When ordered Cd0.5Hg0.5Se in #160 is calculated with Stillinger-Weber (force field), the isotropic shear modulus μ (Hill approximation) is 24.60 GPa, the Hill-averaged Young's modulus is 63.84 GPa, the E − E(P3m1) is 0.00 meV/atom, the Voigt-Reuss-Hill Poisson ratio ν_VRH is 0.298, the longitudinal wave speed cL in a polycrystal is 3.491 km s⁻¹ and the aggregate shear-wave velocity VS is 1.874 km s⁻¹.
When NbAlPb2O6 in #123 (+1.5% biaxial strain in the (001) plane) is calculated with HSE06@PBE, the calculated Eg is 2.21 eV.
We ran PW91 on Al2YLaO6 in #155 and found that its calculated Eg^dir is 4.640 eV.
We ran DFT-PBE on CoMnGeSi11 in #4 and found that its total magnetic moment per atom is 0.00 Bohr magnetons per atom.